Computed values

| Compound | Symmetry | Functional | Density of states within about 0.4 eV of the Fermi level [states/eV per atom] | Spin polarisation near the Fermi level [%] | Largest spin moment on one atom [μB] |
|---|---|---|---|---|---|
| Pd₅Fe₃ | Cmmm | DFT-r2SCAN | 0.691 | -62.40 | 3.450 |